Simulation summary

rhombohedral Al2BaPt (space group No. 160), neutral Ba-site vacancy (V_Ba), 32-atom simulation cell / rev-vdW-DF2 / average DOS within approximately ±0.4 eV of the Fermi level 0.564 states/eV per atom